Relaxed structures from a DFT study of these cases:
- an O vacancy with 2 Y in place of 2 Hf beside it near the interface of monoclinic HfO2(001) on amorphous SiO2
- an O vacancy near the interface of monoclinic HfO2(001) on amorphous SiO2

They can include metastable forms and reference structures, such as a clean host or a free molecule. Learned potentials proposed many of the starting structures, and made any amorphous part.

A periodic cell (Hf48O177Si39Y2), relaxed in r2SCAN:
266
Lattice="11.4649 0 0 0.1224 11.5557 0 0 0 26.6217" pbc="T T T"
O 0.521 4.058 0.034
O 10.485 1.809 0.081
O 2.878 8.617 0.082
O 7.934 8.821 0.093
O 3.445 11.293 0.077
O 1.152 6.721 0.151
O 6.164 4.139 0.272
O 2.781 2.272 0.508
O 9.659 5.287 0.506
O 0.593 9.305 0.503
O 7.45 0.215 0.627
Hf 5.67 11.381 0.712
O 5.444 6.988 0.766
Hf 3.532 6.759 0.958
Hf 9.998 9.005 0.96
Hf 0.779 2.215 1.2
Hf 7.772 4.473 1.209
Hf 9.124 0.768 1.388
Hf 4.749 3.177 1.382
Hf 2.42 10.081 1.544
Hf 0.15 5.572 1.559
O 3.618 4.863 1.724
Hf 6.834 7.96 1.662
O 1.201 0.295 1.755
O 8.316 2.668 1.776
O 5.875 9.7 1.884
O 10.646 7.342 1.969
O 5.501 1.431 2.367
O 7.768 6.146 2.43
O 10.148 10.675 2.377
O 0.942 3.758 2.519
O 3.318 8.348 2.561
O 10.827 1.736 2.711
O 8.63 8.656 2.7
O 3.896 10.962 2.749
O 6.314 4.009 2.79
O 1.72 6.275 2.768
O 3.593 2.848 3.248
O 10.367 5.112 3.21
O 8.172 0.552 3.283
O 1.28 9.729 3.273
O 5.931 7.576 3.496
Hf 0.355 11.551 3.636
Hf 7.164 2.286 3.67
Hf 2.646 4.608 3.678
Hf 9.524 6.963 3.687
Hf 4.867 9.339 3.743
Hf 4.004 1.036 4.032
Hf 10.895 3.338 4.128
Hf 6.349 5.672 4.146
Hf 1.808 7.919 4.124
Hf 8.69 10.286 4.085
O 1.968 0.777 4.381
O 4.349 5.406 4.429
O 6.679 10.032 4.439
O 8.883 3.046 4.454
O 11.258 7.562 4.529
O 5.909 1.299 5.042
O 10.58 10.534 5.024
O 1.348 3.617 5.074
O 8.254 5.92 5.074
O 3.689 8.234 5.155
O 11.174 1.455 5.294
O 6.622 3.766 5.345
O 8.981 8.38 5.344
O 4.401 10.714 5.339
O 2.094 6.063 5.377
O 3.636 1.984 5.932
O 10.532 4.359 5.929
O 1.409 8.932 5.933
O 8.311 11.262 5.925
O 5.997 6.558 6.041
Hf 1.622 1.695 6.273
Hf 8.509 4.04 6.301
Hf 3.967 6.349 6.347
Hf 10.886 8.62 6.321
Hf 6.31 10.96 6.29
Hf 9.936 0.412 6.686
Hf 5.365 2.73 6.712
Hf 0.811 5.032 6.752
Hf 7.737 7.35 6.752
Hf 3.148 9.646 6.757
O 2.135 11.397 7.015
O 8.959 2.205 7.064
O 4.37 4.495 7.067
O 6.747 9.12 7.069
O 11.368 6.843 7.182
O 10.929 10.283 7.615
O 6.258 1.022 7.689
O 1.695 3.326 7.678
O 8.62 5.651 7.7
O 4.071 7.916 7.769
O 0.121 1.27 7.88
O 7.063 3.628 7.935
O 4.829 10.513 7.937
O 2.48 5.903 8.009
O 9.406 8.19 8.006
O 8.905 0.098 8.534
O 4.398 2.458 8.581
O 11.189 4.697 8.57
O 2.127 9.295 8.554
O 6.738 7.07 8.653
Hf 7.954 1.87 8.888
Hf 3.368 4.198 8.93
Hf 5.757 8.835 8.935
Hf 1.084 11.088 8.908
Hf 10.276 6.496 8.993
Hf 4.771 0.588 9.322
Hf 0.165 2.835 9.311
Hf 7.162 5.219 9.35
Hf 2.587 7.513 9.412
Hf 9.499 9.839 9.356
O 2.759 0.348 9.55
O 9.641 2.505 9.731
O 5.119 5.001 9.736
O 7.46 9.591 9.698
O 0.583 7.009 9.927
O 11.417 9.807 10.081
O 2.101 3.143 10.236
O 8.983 5.534 10.305
O 6.706 0.792 10.368
O 4.52 7.753 10.401
O 0.463 0.983 10.465
O 7.213 3.388 10.482
O 5.176 10.232 10.542
O 2.882 5.559 10.649
O 9.686 7.977 10.769
O 4.398 1.536 11.125
O 2.243 8.648 11.143
O 11.378 3.778 11.192
O 9.111 10.79 11.16
Hf 2.311 1.36 11.341
O 6.79 6.05 11.475
Y 9.228 3.728 11.589
Hf 4.821 5.882 11.555
Hf 0.174 8.2 11.571
Hf 7.174 10.415 11.63
Hf 6.317 2.213 11.818
Hf 3.997 9.296 11.897
Hf 1.528 4.589 12.023
O 2.745 10.96 12
O 7.098 8.598 12.186
Hf 8.414 7.095 12.307
O 8.216 1.965 12.502
O 5.21 3.949 12.49
Y 10.057 0.334 12.568
O 1.538 6.736 12.618
O 11.552 9.963 12.683
O 2.643 2.932 12.768
O 4.124 7.512 12.986
Si 1.476 10.732 13.008
O 0.875 0.71 13.124
O 10.541 7.13 13.067
O 5.269 10.729 13.121
O 9.075 5.178 13.225
O 3.348 5.2 13.367
Si 4.045 3.353 13.516
O 8.187 11.025 13.523
O 5.007 1.81 13.591
O 0.241 4.713 13.558
Si 2.812 6.729 13.604
Si 10.479 5.689 13.918
O 2.256 9.548 13.885
Si 4.782 0.298 14.232
O 8.237 7.478 14.316
O 3.254 0.231 14.801
O 10.273 11.194 14.985
O 3.877 3.429 15.102
O 2.408 7.28 15.089
Si 8.6 11.032 15.071
Si 1.957 8.815 15.329
O 10.418 5.644 15.541
O 5.665 0.189 15.582
O 0.402 9.131 15.696
Si 8.146 8.03 15.797
O 8.052 0.843 15.875
O 8.32 9.665 15.857
Si 11.305 10.612 16.13
O 1.026 0.021 16.173
Si 2.752 11.27 16.216
O 2.897 9.646 16.352
Si 6.582 1.169 16.503
O 6.02 2.701 16.453
Si 4.618 3.553 16.516
O 6.699 7.729 16.458
O 4.769 5.143 16.765
O 9.181 7.394 16.906
Si 10.283 6.218 17.042
O 3.366 0.395 17.45
O 0.222 6.882 17.516
O 10.502 10.562 17.505
O 3.593 2.998 17.63
O 4.519 7.645 17.738
Si 6.043 8.201 17.844
Si 4.163 6.076 17.952
O 6.261 9.778 18.02
O 6.616 0.754 18.056
O 2.575 5.967 18.119
O 9.992 5.06 18.201
Si 3.127 1.675 18.414
Si 1.227 6.581 18.745
O 1.56 1.708 18.768
Si 6.906 10.948 18.926
Si 10.118 10.734 19.073
O 6.66 7.532 19.196
O 4.917 5.542 19.279
O 8.497 10.728 19.253
O 1.491 7.954 19.548
O 10.682 0.556 19.565
Si 10.691 4.613 19.638
O 4.086 1.524 19.675
O 11.101 3.058 19.804
O 0.572 5.503 19.751
Si 0.385 1.634 19.887
O 10.805 9.51 19.889
Si 6.103 6.297 20.072
O 5.939 11.076 20.224
O 7.328 5.302 20.344
Si 0.801 9.077 20.471
O 1.812 10.354 20.481
Si 4.851 0.686 20.818
O 9.774 4.906 20.937
O 1.143 1.206 21.285
O 5.913 1.682 21.506
O 5.447 6.748 21.489
Si 8.311 4.981 21.586
O 3.626 0.12 21.745
Si 2.136 11.42 21.679
O 5.241 4.136 22.026
O 0.626 8.562 21.999
O 7.79 3.557 22.219
Si 6.285 2.955 22.408
Si 5.025 5.643 22.596
O 8.25 6.188 22.686
O 3.526 5.774 23.109
O 1.604 10.733 23.068
Si 0.72 9.377 23.399
O 6.073 2.412 23.924
O 5.982 5.805 23.888
O 10.705 9.756 23.902
Si 7.367 6.595 24.006
O 10.133 0.661 24.299
O 7.082 8.158 24.254
O 11.21 2.957 24.396
O 1.702 4.624 24.354
O 8.239 10.412 24.488
O 3.533 1.401 24.588
Si 3.206 5.131 24.573
O 1.337 8.454 24.573
O 10.702 5.481 24.728
Si 9.777 10.737 24.778
Si 4.812 2.393 24.914
O 4.147 3.855 24.932
Si 0.313 4.328 25.047
Si 11.083 1.579 25.186
O 8.142 6.017 25.311
Si 7.246 9.406 25.297
O 1.124 1.053 25.653
O 3.438 6.187 25.712
O 5.915 10.184 25.727
Si 9.693 6.207 25.76
Si 2.756 1.067 25.975
O 10.141 7.72 25.973
Si 1.377 8.215 26.171
O 5.218 1.799 26.383
O 9.969 10.739 26.391

A periodic cell (Hf48O177Si39Y2, charge +1, net moment 1 μB), relaxed in r2SCAN:
266
Lattice="11.4649 0 0 0.1224 11.5557 0 0 0 26.6217" pbc="T T T"
O 0.513 4.024 0.012
O 10.453 1.789 0.075
O 2.846 8.585 0.064
O 7.904 8.813 0.109
O 3.411 11.262 0.066
O 1.133 6.673 0.169
O 6.087 4.102 0.27
O 2.738 2.235 0.485
O 9.619 5.216 0.528
O 0.548 9.25 0.476
O 7.406 0.21 0.591
O 5.426 6.954 0.723
Hf 5.632 11.354 0.671
Hf 3.517 6.72 0.917
Hf 9.962 8.954 0.958
Hf 0.742 2.164 1.191
Hf 7.706 4.428 1.196
Hf 9.082 0.724 1.373
Hf 4.672 3.129 1.357
Hf 0.098 5.515 1.55
Hf 2.365 10.034 1.523
O 3.562 4.836 1.723
Hf 6.787 7.931 1.653
O 1.156 0.251 1.765
O 8.265 2.627 1.784
O 5.811 9.668 1.865
O 10.601 7.29 1.984
O 5.426 1.382 2.338
O 7.705 6.096 2.423
O 10.09 10.623 2.388
O 0.868 3.704 2.51
O 3.247 8.287 2.536
O 10.773 1.671 2.718
O 8.578 8.597 2.71
O 6.252 3.95 2.789
O 1.632 6.205 2.797
O 3.813 10.896 2.758
O 3.482 2.773 3.2
O 10.289 5.04 3.207
O 1.195 9.658 3.24
O 8.092 0.482 3.251
O 5.846 7.51 3.467
Hf 7.095 2.217 3.65
Hf 0.287 11.48 3.637
Hf 2.567 4.544 3.665
Hf 9.459 6.893 3.683
Hf 4.792 9.277 3.721
Hf 3.924 0.982 4.004
Hf 10.814 3.275 4.118
Hf 6.279 5.614 4.125
Hf 1.726 7.862 4.095
Hf 8.629 10.235 4.077
O 1.895 0.673 4.417
O 4.278 5.307 4.436
O 6.616 9.961 4.428
O 8.813 2.926 4.497
O 11.186 7.476 4.556
O 5.817 1.233 5.011
O 1.258 3.544 5.07
O 8.172 5.846 5.07
O 3.593 8.168 5.123
O 10.509 10.466 5.053
O 11.105 1.382 5.331
O 4.328 10.641 5.336
O 6.557 3.692 5.359
O 2.016 5.986 5.387
O 8.911 8.308 5.362
O 3.547 1.968 5.875
O 10.442 4.313 5.913
O 1.314 8.92 5.893
O 8.238 11.243 5.904
O 5.907 6.505 6.007
Hf 1.548 1.638 6.273
Hf 8.438 3.948 6.313
Hf 3.886 6.252 6.323
Hf 10.812 8.529 6.331
Hf 6.241 10.882 6.267
Hf 9.868 0.323 6.715
Hf 5.276 2.651 6.684
Hf 0.716 4.954 6.743
Hf 7.649 7.261 6.732
Hf 3.055 9.571 6.715
O 6.644 9.029 7.043
O 4.317 4.434 7.107
O 2.142 11.382 7.112
O 8.985 2.167 7.189
O 11.293 6.766 7.219
O 6.169 0.956 7.651
O 1.592 3.255 7.681
O 8.514 5.569 7.695
O 3.933 7.858 7.71
O 10.85 10.177 7.687
O 0.052 1.164 7.946
O 4.739 10.429 7.927
O 6.987 3.517 7.969
O 2.383 5.807 8.012
O 9.31 8.091 8.03
O 4.2 2.312 8.499
O 1.937 9.18 8.486
O 8.867 11.51 8.499
O 11.055 4.576 8.56
O 6.587 6.935 8.618
Hf 7.888 1.772 8.932
Hf 3.268 4.102 8.945
Hf 5.597 8.696 8.871
Hf 1.062 11.018 8.921
Hf 10.153 6.38 9.02
Hf 4.67 0.505 9.262
Hf 9.363 9.733 9.349
Hf 0.099 2.769 9.36
Hf 7.065 5.108 9.351
Hf 2.41 7.415 9.36
O 7.35 9.377 9.637
O 5.038 4.865 9.79
O 2.855 11.548 9.791
O 0.44 6.955 9.943
O 9.592 2.101 10.044
O 1.979 3.078 10.25
O 6.531 0.761 10.262
O 8.879 5.33 10.277
O 4.309 7.673 10.304
O 11.219 9.951 10.265
O 0.538 0.926 10.49
O 7.182 3.223 10.523
O 5.093 10.112 10.528
O 2.765 5.524 10.616
O 9.574 7.846 10.808
O 4.243 1.647 11.007
O 1.989 8.763 11.056
O 8.865 10.829 11.119
O 11.219 3.791 11.166
Hf 7.017 10.332 11.415
Hf 4.703 5.893 11.526
O 6.684 6.119 11.524
Hf 2.338 1.122 11.555
Y 9.079 3.62 11.686
Hf 11.5 8.104 11.669
Hf 5.968 2.18 11.784
Hf 3.664 9.348 11.778
Y 10.421 0.329 11.906
Hf 1.418 4.536 11.942
O 4.957 3.954 12.4
Hf 8.311 7.083 12.461
O 7.184 8.724 12.454
O 3.352 11.122 12.486
O 1.449 6.77 12.586
O 11.023 9.839 12.567
O 6.166 0.155 12.837
O 2.476 2.947 12.777
O 3.953 7.648 12.94
O 0.875 0.636 13.059
O 7.324 2.839 13.239
O 9.085 5.095 13.232
O 10.474 7.092 13.211
O 3.276 5.28 13.34
O 9.402 1.507 13.519
Si 3.827 3.488 13.539
O 0.262 4.698 13.55
Si 2.703 6.797 13.596
O 4.698 1.939 13.674
Si 10.463 5.589 13.964
O 1.726 9.709 14.135
Si 5.413 0.596 14.193
Si 8.162 2.04 14.341
Si 1.141 11.262 14.348
O 8.179 7.192 14.468
O 6.799 1.027 15.093
O 3.642 3.575 15.124
O 2.362 7.345 15.083
O 11.153 11.071 15.075
O 4.73 11.181 15.158
O 2.074 0.389 15.386
Si 1.868 8.83 15.519
O 10.396 5.375 15.574
O 9.272 9.267 15.671
O 8.305 2.586 15.892
Si 8.452 7.856 15.887
Si 10.657 9.939 16.145
Si 3.41 11.183 16.138
O 0.419 8.855 16.226
O 2.969 9.643 16.407
Si 6.943 1.949 16.559
O 5.733 2.977 16.63
Si 4.293 3.756 16.561
O 7.007 8.029 16.567
O 4.498 5.338 16.723
Si 10.397 5.89 17.103
O 9.288 7.063 17.056
O 3.653 0.465 17.456
O 0.41 6.452 17.457
O 3.282 3.105 17.628
O 10.439 10.634 17.572
O 4.696 7.845 17.673
O 7.023 1.015 17.836
O 6.304 10.084 17.828
Si 6.187 8.474 17.858
Si 4.284 6.31 17.994
O 10.096 4.813 18.314
Si 3.079 1.686 18.378
O 2.779 6.196 18.496
O 1.531 1.425 18.717
Si 1.258 6.545 18.828
Si 6.969 11.214 18.766
O 5.29 5.723 19.108
Si 10.067 10.81 19.133
O 6.716 7.918 19.302
O 8.451 10.855 19.294
O 1.22 8.022 19.441
O 10.625 0.617 19.648
O 3.994 1.747 19.691
Si 10.811 4.535 19.778
Si 0.448 1.546 19.931
O 11.346 3.037 19.947
O 0.629 5.513 19.891
O 10.679 9.598 20.008
O 5.901 11.359 19.954
Si 6.272 6.558 20.077
O 7.538 5.63 20.385
Si 0.683 9.096 20.489
O 1.783 10.296 20.488
Si 4.804 0.826 20.739
O 9.853 4.812 21.049
O 1.205 1.133 21.323
O 5.439 6.841 21.448
O 5.878 1.749 21.491
O 3.668 0.079 21.644
Si 8.385 5.055 21.636
Si 2.183 11.338 21.679
O 5.204 4.207 21.91
O 0.573 8.529 22.003
O 7.733 3.645 22.163
Si 6.236 3.041 22.369
Si 5.005 5.7 22.518
O 8.345 6.191 22.808
O 3.513 5.816 23.06
O 1.688 10.639 23.077
Si 0.733 9.326 23.406
O 5.976 5.78 23.812
O 6.014 2.496 23.885
O 10.746 9.761 23.945
Si 7.35 6.559 24.051
O 10.086 0.648 24.308
O 1.636 4.708 24.303
O 7.051 8.116 24.289
O 11.237 2.919 24.375
Si 3.162 5.155 24.51
O 8.242 10.358 24.481
O 3.489 1.378 24.554
O 1.314 8.356 24.56
O 10.613 5.409 24.738
Si 9.769 10.714 24.79
Si 4.752 2.401 24.873
O 4.05 3.845 24.884
Si 0.288 4.309 25.028
Si 11.06 1.556 25.178
Si 7.23 9.38 25.298
O 8.052 5.961 25.396
O 1.086 0.997 25.654
O 3.419 6.189 25.668
O 5.893 10.161 25.7
Si 9.628 6.137 25.784
Si 2.724 1.03 25.947
O 10.082 7.65 25.99
Si 1.349 8.156 26.161
O 5.163 1.782 26.337
O 9.936 10.715 26.41

A periodic cell (Hf48O177Si39Y2, charge +2), relaxed in r2SCAN:
266
Lattice="11.4649 0 0 0.1224 11.5557 0 0 0 26.6217" pbc="T T T"
O 10.568 1.735 0.136
O 0.58 3.997 0.052
O 1.069 6.681 0.052
O 2.931 8.503 0.106
O 8.031 8.761 0.116
O 3.523 11.239 0.081
O 6.324 4.066 0.324
O 2.893 2.215 0.547
O 9.708 5.231 0.471
O 0.67 9.261 0.483
O 7.526 0.152 0.701
O 5.545 6.935 0.733
Hf 5.727 11.321 0.791
Hf 10.092 8.937 1.002
Hf 3.66 6.717 1.072
Hf 0.883 2.144 1.218
Hf 7.923 4.377 1.281
Hf 9.238 0.673 1.44
Hf 4.881 3.103 1.407
Hf 2.519 10.022 1.545
Hf 0.227 5.493 1.556
Hf 6.952 7.865 1.68
O 1.31 0.224 1.779
O 8.443 2.566 1.845
O 3.815 4.81 1.793
O 6.027 9.615 1.929
O 10.748 7.264 1.987
O 5.628 1.364 2.4
O 10.273 10.581 2.433
O 1.059 3.7 2.528
O 7.882 6.069 2.473
O 3.45 8.301 2.573
O 10.949 1.651 2.748
O 1.867 6.219 2.695
O 8.738 8.569 2.731
O 4.049 10.9 2.724
O 6.455 3.914 2.861
O 10.444 5.01 3.184
O 8.292 0.451 3.338
O 3.707 2.764 3.261
O 1.403 9.655 3.275
O 6.016 7.466 3.492
Hf 7.308 2.195 3.736
Hf 2.776 4.531 3.672
Hf 9.64 6.878 3.717
Hf 0.488 11.477 3.673
Hf 5.011 9.265 3.756
Hf 4.144 0.966 4.058
Hf 11.017 3.258 4.146
Hf 1.931 7.844 4.125
Hf 8.837 10.19 4.134
Hf 6.486 5.582 4.191
O 2.114 0.691 4.401
O 9.022 2.928 4.528
O 4.487 5.284 4.477
O 11.391 7.481 4.529
O 6.828 9.916 4.493
O 6.051 1.204 5.09
O 1.477 3.531 5.077
O 8.388 5.83 5.119
O 10.728 10.451 5.078
O 3.821 8.147 5.151
O 11.316 1.373 5.333
O 2.221 5.985 5.34
O 6.788 3.677 5.44
O 9.119 8.288 5.369
O 4.549 10.634 5.353
O 3.79 1.932 5.949
O 10.661 4.308 5.907
O 1.55 8.864 5.926
O 8.467 11.175 5.987
O 6.127 6.497 6.062
Hf 1.772 1.645 6.28
Hf 4.101 6.253 6.346
Hf 11.025 8.533 6.338
Hf 6.47 10.852 6.329
Hf 8.668 3.948 6.379
Hf 10.097 0.327 6.746
Hf 0.945 4.96 6.74
Hf 3.304 9.554 6.735
Hf 5.526 2.63 6.77
Hf 7.873 7.247 6.796
O 2.313 11.334 7.018
O 4.582 4.423 7.121
O 6.885 9.008 7.113
O 9.178 2.14 7.177
O 11.477 6.748 7.157
O 6.462 0.918 7.745
O 1.837 3.262 7.675
O 11.101 10.183 7.692
O 8.746 5.557 7.763
O 4.215 7.856 7.75
O 0.304 1.184 7.916
O 2.643 5.811 7.97
O 9.546 8.122 8.01
O 5.002 10.418 7.979
O 7.239 3.507 8.093
O 11.257 4.583 8.497
O 2.24 9.225 8.503
O 9.077 0.005 8.616
O 4.556 2.341 8.616
O 6.888 6.957 8.721
Hf 3.567 4.139 8.948
Hf 1.321 11.033 8.86
Hf 8.186 1.813 9.017
Hf 10.36 6.375 8.994
Hf 5.875 8.695 8.989
Hf 5.059 0.477 9.314
Hf 0.347 2.827 9.314
Hf 2.73 7.435 9.377
Hf 9.652 9.728 9.389
O 3.031 0.221 9.539
Hf 7.284 5.102 9.527
O 7.615 9.523 9.695
O 0.713 6.917 9.781
O 9.871 2.344 9.908
O 5.258 4.83 9.882
O 2.278 3.101 10.218
O 0.119 9.863 10.231
O 4.634 7.644 10.34
O 6.947 0.757 10.472
O 0.742 0.965 10.472
O 9.115 5.453 10.455
O 3.009 5.526 10.618
O 7.522 3.271 10.736
O 9.819 7.883 10.66
O 5.34 10.211 10.669
O 2.301 8.617 11.014
O 4.656 1.472 11.143
O 0.101 3.917 11.07
Hf 2.657 1.303 11.251
O 9.342 10.684 11.332
O 6.808 5.993 11.508
Hf 0.282 7.99 11.493
Hf 7.4 10.384 11.617
Hf 4.808 5.956 11.652
Hf 6.387 2.211 11.939
Y 9.655 3.336 11.942
Hf 3.849 9.599 11.93
Hf 1.696 4.561 12.036
Y 11.402 11.218 11.983
O 2.498 11.098 12.104
Hf 8.547 6.847 12.196
O 7.456 8.538 12.193
O 1.513 6.633 12.421
O 5.218 3.887 12.585
O 2.745 2.871 12.77
O 4.015 7.771 12.895
O 10.534 6.964 13.022
O 0.592 9.217 12.996
O 8.082 2.069 13.185
O 10.777 1.732 13.326
O 9.145 4.989 13.287
O 3.37 5.497 13.377
O 0.303 4.594 13.518
Si 2.688 7.011 13.515
O 4.739 10.569 13.5
O 7.421 11.299 13.461
Si 4.134 3.156 13.593
O 5.021 1.706 13.692
Si 10.554 5.57 13.924
O 0.55 11.158 14.072
O 7.989 7.196 14.213
Si 8.079 0.859 14.293
Si 4.483 0.289 14.452
Si 11.126 0.88 14.628
O 1.953 7.94 14.623
Si 0.977 9.388 14.621
O 2.949 0.706 14.767
O 9.568 0.116 14.977
O 3.811 3.541 15.081
O 10.977 9.208 15.383
O 10.544 5.589 15.532
O 7.55 1.455 15.674
Si 7.916 7.815 15.695
O 8.398 9.398 15.676
O 5.292 0.26 15.85
O 1.9 10.15 15.78
O 0.571 1.172 15.93
Si 9.792 10.119 15.944
Si 1.959 0.194 15.955
O 6.452 7.816 16.355
Si 6.244 1.321 16.634
Si 4.263 3.673 16.616
O 5.605 2.79 16.809
O 4.484 5.247 16.843
O 8.816 6.995 16.774
Si 10.117 6.068 17.015
O 2.697 0.46 17.351
O 10.005 10.622 17.438
O 3.077 3.1 17.54
O 11.286 6.991 17.641
O 4.273 7.806 17.65
Si 5.816 8.298 17.762
O 2.27 6.124 17.947
Si 3.858 6.263 17.942
O 6.126 9.858 17.945
O 6.685 0.779 18.072
O 9.888 4.843 18.083
Si 2.737 1.736 18.342
Si 0.959 6.613 18.73
Si 6.744 10.965 18.944
O 1.27 1.851 18.95
O 6.399 7.612 19.123
Si 9.856 10.71 19.071
O 4.517 5.793 19.347
O 3.911 1.503 19.406
O 8.27 10.64 19.418
O 10.439 0.527 19.525
Si 10.508 4.558 19.593
O 1.3 7.914 19.605
O 0.424 5.4 19.659
O 10.644 9.491 19.794
Si 0.072 1.622 19.992
O 10.742 3.018 19.996
Si 5.823 6.426 20.059
O 5.703 11.131 20.174
O 7.024 5.378 20.257
Si 0.614 9.088 20.453
O 1.615 10.369 20.468
Si 4.608 0.781 20.669
O 9.534 5.087 20.758
O 5.631 1.825 21.347
O 0.793 1.146 21.389
Si 8.091 5.053 21.43
O 5.306 6.858 21.547
O 3.383 0.28 21.625
Si 1.927 11.439 21.66
O 7.636 3.596 22.039
O 0.451 8.586 21.994
O 5.107 4.239 22.095
Si 6.139 3.006 22.303
O 8.104 6.221 22.574
Si 4.953 5.749 22.669
O 1.541 10.707 23.077
O 3.486 5.859 23.285
Si 0.686 9.342 23.402
O 6.065 2.382 23.813
O 5.941 5.89 23.946
Si 7.37 6.609 23.968
O 10.7 9.657 24.026
O 10.21 0.59 24.35
O 7.146 8.173 24.269
O 11.181 2.905 24.439
O 1.775 4.405 24.373
O 1.405 8.428 24.538
O 3.605 1.38 24.609
O 8.26 10.44 24.572
Si 3.22 5.03 24.651
O 10.81 5.452 24.716
Si 9.808 10.699 24.844
Si 4.899 2.353 24.909
O 4.259 3.835 25.016
Si 0.357 4.25 25.056
Si 11.143 1.526 25.227
O 8.23 5.995 25.202
Si 7.304 9.377 25.34
O 1.205 1.05 25.695
Si 9.751 6.145 25.718
O 5.97 10.12 25.82
O 3.291 6.018 25.893
Si 2.844 1.029 25.992
O 10.188 7.663 25.997
Si 1.439 8.171 26.128
O 5.338 1.749 26.378
O 10.007 10.696 26.468
